a-Al2O3 slab with 7.2 surface OH per nm², reaction [C2H5O]* + Mo(PhEt)2 → [C2H5O]Mo(PhEt)* + PhEt (Mo(PhEt)2 = bis(ethylbenzene)molybdenum) at a full inhibitor layer of ethanol (bound by EtOH + OH* → C2H5O* + H2O; 5.4 per nm²), lateral cell area: 1.11 nm²
functional: r2SCAN+rVV10
remark: not checked against measurements; an unconfirmed saddle; one patch of a glass that a learned potential made; the slab has a lower form
apparent activation energy relative to the separated reactants: 2.03 eV

NH2/NH-terminated amorphous Si3N4 (4.3 NH2/nm², 4.3 NH/nm²), reaction [C2H3O2]* + MoO2Br2 → Br* + [C2H3O2]MoO2Br at a full inhibitor layer of acetic acid (bound by AcOH + NH2* → C2H3O2* + NH3; 4.3 per nm²), less one molecule per cell,, lateral cell area: 1.16 nm²
functional: optB88-vdW//r2SCAN+rVV10
remark: not checked against measurements; from a constrained structure, not a true saddle; its edge-sharing tetrahedra may be unusually reactive; one patch of a glass that a learned potential made; the slab has a lower form
apparent activation energy relative to the separated reactants: 0.70 eV
activation energy Ea referenced to the adsorbed state: 2.01 eV

vitreous SiO2, reaction Si-O + H2S → Si-SH + H-O of one molecule with one Si-O bond, one representative site, d(Si–O) = 1.62 Å, ∠Si–O–Si = 128°, attacked Si bound to 4 O, leaving O to 2 Si
functional: r2SCAN on r2SCAN+rVV10 geometries
remark: barely checked against measurements; a learned potential made the glass; probably about 0.2 eV too low, to judge by coupled cluster on molecules
energy of the transition state with respect to the separated reactants (free molecule and glass): 2.29 eV
reaction barrier measured from the molecule's most stable state beside the bond: 1.46 eV

vitreous Al3O3N, reaction Al-O + H2O → Al-OH + H-O of one molecule with one Al-O bond, arithmetic mean across 2 typical bonds
functional: r2SCAN on r2SCAN+rVV10 geometries
remark: barely checked against measurements; a learned potential made the glass; probably about 0.2 eV too low, to judge by coupled cluster on molecules; the search is unsure in glasses with a metal; many such bonds gave no path; the molecule may have easier ways to react; at some sites the attacked bond doesn't fully break; at some sites it includes a lasting rearrangement of the glass
energy of the transition state with respect to the separated reactants (free molecule and glass): 1.82 eV

a-TiO2 slab with 4.1 surface OH per nm², reaction O-H* + Ru(tmm)(CO)3 → O-Ru(CO)3(tmm·H)* (Ru(tmm)(CO)3 = tricarbonyl(trimethylenemethane)ruthenium) at a full inhibitor layer of butanethiol (bound by BuSH + OH* → C4H9S* + H2O; 2.7 per nm²), lateral cell area: 1.46 nm²
functional: HSE06-D3(BJ)//r2SCAN+rVV10
remark: not checked against measurements; a higher saddle may lie on the way; a surface atom is drawn up, over an unknown barrier; an unconfirmed saddle; one patch of a glass that a learned potential made
apparent activation energy relative to the separated reactants: 1.04 eV
activation energy Ea referenced to the adsorbed state: 1.87 eV
ΔETS = ETS(with inhibitor) − ETS(without inhibitor), best site on each surface: 0.82 eV

clean (-111) facet of monoclinic HfO2, reaction Hf(NEtMe)4 → Hf(NEtMe)3* + NEtMe* (dissociative adsorption), 1.31 nm² slab cell
functional: ωB97M-V//r2SCAN+rVV10
remark: r2SCAN+rVV10 missed its lab check on barriers; a higher saddle may lie on the way; a lower path may exist; crowded by its periodic images; the saddle covers only a later part of the step
TS energy vs. separated reactants: -3.24 eV
Ea,rev: 0.56 eV

clean Ru(0001), reaction Hf(OtBu)4 → Hf(OtBu)3* + OtBu* (Hf(OtBu)4 = tetrakis(tert-butoxo)hafnium) at a full inhibitor layer of butanal (bound by butanal → C4H7O* + ½ H2; 3.8 per nm²), less one molecule per cell,, lateral cell area: 1.57 nm²
functional: optB88-vdW//r2SCAN+rVV10
remark: not checked against measurements; an unconfirmed saddle; the inhibitors move aside, over an unknown barrier
apparent activation energy relative to the separated reactants: 0.99 eV
activation energy Ea referenced to the adsorbed state: 2.56 eV
ΔETS = ETS(with inhibitor) − ETS(without inhibitor), best site on each surface: 2.92 eV

clean Cu(111), reaction Hf(NMe2)4 → Hf(NMe2)3* + NMe2* (Hf(NMe2)4 = tetrakis(dimethylamido)hafnium) at a full inhibitor layer of ethanethiol (bound by EtSH → C2H5S* + ½ H2; 6.1 per nm²), less one molecule per cell,, lateral cell area: 1.48 nm²
functional: optB88-vdW//r2SCAN+rVV10
remark: not checked against measurements; from a constrained structure, not a true saddle
apparent activation energy relative to the separated reactants: 1.79 eV
activation energy Ea referenced to the adsorbed state: 2.74 eV

clean W(110), reaction [C5H4N]* + Hf(NEtMe)4 → NEtMe* + [C5H4N]Hf(NEtMe)3* (Hf(NEtMe)4 = tetrakis(ethylmethylamido)hafnium) at a full inhibitor layer of pyridine (bound by pyridine → C5H4N* + ½ H2; 4.7 per nm²), less one molecule per cell,, lateral cell area: 1.48 nm²
functional: rev-vdW-DF2//r2SCAN+rVV10
remark: not checked against measurements; from a constrained structure, not a true saddle
apparent activation energy relative to the separated reactants: 1.88 eV
activation energy Ea referenced to the adsorbed state: 2.81 eV

amorphous SiO2 with one OH group per six Si atoms (Si36O75H6 model), reaction Si-OH + HCl → Si-Cl + H2O of one molecule with one Si-OH bond, at a 1.62 Å scissile bond chosen as representative, where the attacked silicon has 4 O ligands and the leaving oxygen binds 1 H and 1 Si at 115° to the bond
functional: r2SCAN+rVV10
remark: barely checked against measurements; the glass is a bond-switching model; probably about 0.2 eV too low, to judge by coupled cluster on molecules; leaves out any barrier to the bond's final parting
energy of the transition state with respect to the separated reactants (free molecule and glass): 0.98 eV
reaction barrier measured from the molecule's most stable state beside the bond: 1.12 eV

amorphous Si2N2O with 1.7 NH2, 3.4 OH and 3.4 NH per nm², reaction O-H* + HfCl4 → O-HfCl3* + HCl at a full inhibitor layer of (dimethylamino)trimethylsilane (bound by SiMe3(NMe2) + H* → SiC3H9* + C2H7N; 2.5 per nm²), 1.18 nm² cell
functional: r2SCAN+rVV10
remark: not checked against measurements; from a constrained structure, not a true saddle; its edge-sharing tetrahedra may be unusually reactive; one patch of a glass that a learned potential made; the slab has a lower form
apparent activation energy relative to the separated reactants: 1.59 eV
activation energy Ea referenced to the adsorbed state: 2.14 eV
ΔETS = ETS(with inhibitor) − ETS(without inhibitor), best site on each surface: 2.49 eV

a-Ta2O5 slab with 4.7 surface OH per nm², reaction [C4H9S]* + Ru(EtCp)2 → EtCp* + [C4H9S]Ru(EtCp) (Ru(EtCp)2 = bis(ethylcyclopentadienyl)ruthenium) at a full inhibitor layer of butanethiol (bound by BuSH + OH* → C4H9S* + H2O; 3.1 per nm²), lateral cell area: 1.27 nm²
functional: r2SCAN+rVV10
remark: not checked against measurements; from a constrained structure, not a true saddle; one patch of a glass that a learned potential made; the slab has a lower form
apparent activation energy relative to the separated reactants: 2.18 eV
activation energy Ea referenced to the adsorbed state: 3.02 eV

clean Mo(110), reaction AlEt3 → AlEt2* + Et* (AlEt3 = triethylaluminium) at a full inhibitor layer of aniline (bound by aniline → C6H6N* + ½ H2; 2.6 per nm²), lateral cell area: 1.54 nm²
functional: rev-vdW-DF2//r2SCAN+rVV10
remark: not checked against measurements; from a constrained structure, not a true saddle; the inhibitors move aside, over an unknown barrier; the true top may be higher
apparent activation energy relative to the separated reactants: 2.05 eV
activation energy Ea referenced to the adsorbed state: 2.96 eV
ΔETS = ETS(with inhibitor) − ETS(without inhibitor), best site on each surface: 4.21 eV

clean TiN (100) facet, reaction Mo(PhEt)2 → Mo(PhEt)* + PhEt* (Mo(PhEt)2 = bis(ethylbenzene)molybdenum) at a full inhibitor layer of acetic acid (bound by AcOH → C2H3O2* + ½ H2; 5.6 per nm²), lateral cell area: 1.78 nm²
functional: optB88-vdW//r2SCAN+rVV10
remark: not checked against measurements; from a constrained structure, not a true saddle; its electronic state is in doubt
apparent activation energy relative to the separated reactants: 6.16 eV
activation energy Ea referenced to the adsorbed state: 6.90 eV
ΔETS = ETS(with inhibitor) − ETS(without inhibitor), best site on each surface: 6.33 eV

native oxide of tungsten, modeled as amorphous WO3 with 4.1 OH per nm², reaction [C2H3O2]* + Ru(tmm)(CO)3 → [C2H3O2]Ru(tmm)(CO)2* + CO (Ru(tmm)(CO)3 = tricarbonyl(trimethylenemethane)ruthenium) at a full inhibitor layer of acetic acid (bound by AcOH + OH* → C2H3O2* + H2O; 3.4 per nm²), lateral cell area: 1.46 nm²
functional: optB88-vdW//r2SCAN+rVV10
remark: not checked against measurements; an unconfirmed saddle; one patch of a glass that a learned potential made
apparent activation energy relative to the separated reactants: 0.98 eV
activation energy Ea referenced to the adsorbed state: 1.95 eV

native oxide of molybdenum, modeled as amorphous MoO3 with 4.1 OH per nm², reaction O-[C3H9Si]* + HfCl4 → O-HfCl3* + [C3H9Si]Cl at a full inhibitor layer of (dimethylamino)trimethylsilane (bound by SiMe3(NMe2) + H* → SiC3H9* + C2H7N; 2.7 per nm²), lateral cell area: 1.46 nm²
functional: rev-vdW-DF2//r2SCAN+rVV10
remark: not checked against measurements; an unconfirmed saddle; one patch of a glass that a learned potential made
apparent activation energy relative to the separated reactants: 0.69 eV
activation energy Ea referenced to the adsorbed state: 1.45 eV

clean Si(001)-2×1, with one Ga atom in the nearest like top site that isn't bonded to the site, reaction PH3(g) → PH2* + H* (dissociative adsorption) at the two atoms of one dimer (bare Si and bare Si), 2.36 nm² cell
functional: HSE06-D3(BJ)//r2SCAN+rVV10
remark: r2SCAN+rVV10 missed its lab check on barriers
TS energy vs. separated reactants: -0.56 eV
Ea,rev: 1.85 eV

Si(100)-(2×1), with one H on each dimer atom, reaction Si-H* + Ir(acac)3 → Si-Ir(acac)2* + Hacac (ligand exchange on a hydrogen-ended surface), 1.18 nm² cell
functional: HSE06-D3(BJ)//r2SCAN+rVV10 with a ωB97M-V cluster correction
remark: not checked against measurements; a structure isn't fully relaxed; crowded by its periodic images
TS energy vs. separated reactants: 1.02 eV

clean Co(0001), reaction [C4H9S]* + Hf(NMe2)4 → NMe2* + [C4H9S]Hf(NMe2)3 (Hf(NMe2)4 = tetrakis(dimethylamido)hafnium) at a full inhibitor layer of butanethiol (bound by BuSH → C4H9S* + ½ H2; 6.1 per nm²), lateral cell area: 1.47 nm²
functional: r2SCAN+rVV10
remark: not checked against measurements; a surface atom is drawn up, over an unknown barrier; an inhibitor lifts off the surface, over an unknown barrier; from a constrained structure, not a true saddle
apparent activation energy relative to the separated reactants: 3.95 eV
activation energy Ea referenced to the adsorbed state: 4.47 eV

low-k organosilicate glass (SiCOH) with a 2:3 CH3:Si ratio (Si27C18O45H54 supercell), reaction Si-CH3 + H2S → Si-SH + CH4 of one molecule with one Si-CH3 bond, arithmetic mean across 3 typical bonds
functional: PBE0-D3(BJ) on r2SCAN+rVV10 geometries
remark: barely checked against measurements; the glass is a bond-switching model; probably about 0.2 eV too low, to judge by coupled cluster on molecules
energy of the transition state with respect to the separated reactants (free molecule and glass): 2.29 eV
reaction barrier measured from the molecule's most stable state beside the bond: 2.58 eV

vitreous Zn2SiO4, reaction Si-O + HF → Si-F + H-O of one molecule with one Si-O bond, minimum over the sampled bonds of this type
functional: r2SCAN+rVV10
remark: barely checked against measurements; a learned potential made the glass; probably about 0.2 eV too low, to judge by coupled cluster on molecules; the search is unsure in glasses with a metal; the molecule may have easier ways to react; a higher saddle may lie on the way
energy of the transition state with respect to the separated reactants (free molecule and glass): -0.63 eV

hydroxylated (0001) surface of wurtzite-type ZnO, bearing 5.6 bridging OH groups per square nanometre, reaction O-H* + Sn(OMe)4 → O-Sn(OMe)3* + MeOH (first ligand exchange), 1.08 nm² slab cell
functional: RPBE//r2SCAN+rVV10
remark: r2SCAN+rVV10 missed its lab check on barriers; the polar slab has an unscreened field
TS energy vs. separated reactants: -0.79 eV
reverse barrier height with respect to the products in their adsorbed state: 0.12 eV

amorphous SiCN:H dielectric whose H atomic fraction is 39% (represented by Si36N22C28H54), reaction Si-N + NH3 → Si-NH2 + H-N of one molecule with one Si-N bond, Si bonded to 2 N and 2 C is attacked and N bonded to 1 H and 2 Si leaves, its remaining bonds at 116° and 118° to the one 1.77 Å bond chosen for a low TS
functional: r2SCAN+rVV10
remark: barely checked against measurements; the glass is a bond-switching model; probably about 0.2 eV too low, to judge by coupled cluster on molecules
energy of the transition state with respect to the separated reactants (free molecule and glass): 0.71 eV
reaction barrier measured from the molecule's most stable state beside the bond: 1.16 eV

monoclinic ZrO2(-111), hydroxylated (4.5 bridging OH per nm²), reaction O-H* + Hf(NO3)4 → O-Hf(NO3)3* + HNO3, lateral cell area: 1.33 nm²
functional: ωB97M-V//r2SCAN+rVV10
remark: r2SCAN+rVV10 missed its lab check on barriers; a higher saddle may lie on the way; a lower path may exist; the saddle may be that of another motion
apparent activation energy relative to the separated reactants: -2.18 eV